Simulation summary

The (11-20) face of trigonal Zn3HgSTe3 (No. 156) (10.6 Å slab) was studied in LDA (remark: doubtful: it includes the strain energy of another functional's geometry), where its surface energy per unit area equals 0.25 J/m².

The (100) face of tetragonal CuSrSeF (No. 129) (6.0 Å slab) was studied in HSE06, where its surface energy per unit area equals 0.64 J/m².

The (110) surface of Y5RuCu4 (P4/mmm) (9.6 Å film) was studied in SOGGA (remark: doubtful: it includes the strain energy of another functional's geometry), where its surface energy per unit area equals 1.33 J/m².

The (11-20) surface of MgTi2C (R3m) (4.6 Å film) was studied in LDA (remark: doubtful: it includes the strain energy of another functional's geometry), where its surface energy per unit area equals 2.27 J/m².

The (110) face of orthorhombic In3CuAu2Y2Ca (No. 38) (7.1 Å slab) was studied in PET-OMat-S (machine-learned potential), where its surface energy per unit area equals 0.98 J/m².

Within r2SCAN, the (110) surface of LiTl (Pm-3m) (21.7 Å film) (remark: doubtful) is found to have a surface energy per unit area of 0.44 J/m².

The (11-20) face of rhombohedral NbZrHf2N3 (No. 160) (7.9 Å slab) was studied in HSE06 (remark: doubtful: it includes the strain energy of another functional's geometry), where its surface energy per unit area equals 2.33 J/m².

When Pt (Fm-3m) is measured, the mean surface energy is 2.28 J/m² (solid at melting point). The (311) face of platinum (Pt) (4.7 Å slab) was studied in r2SCAN+SOC (remark: doubtful: it includes the strain energy of another functional's geometry), where its surface energy per unit area equals 1.91 J/m².

Within HSE06, the (100) face of tetragonal NiHfSi2 (No. 129) (7.3 Å slab) (remark: doubtful: it includes the strain energy of another functional's geometry) is found to have a surface energy per unit area of 2.02 J/m².

The (10-10) face of hexagonal MnScGe (No. 189) (5.6 Å slab) was studied in HSE06 (remark: doubtful: it includes the strain energy of another functional's geometry), where its surface energy per unit area equals 1.59 J/m².

Within HISS, the (10-10) face of trigonal In2Sc3Mg (No. 164) (8.6 Å slab) (remark: doubtful: it includes the strain energy of another functional's geometry) is found to have a surface energy per unit area of 1.26 J/m².

The (10-10) face of rhombohedral CuAu2Sr (No. 166) (6.4 Å slab) was studied in r2SCAN+SOC (remark: doubtful: it includes the strain energy of another functional's geometry), where its surface energy per unit area equals 1.05 J/m².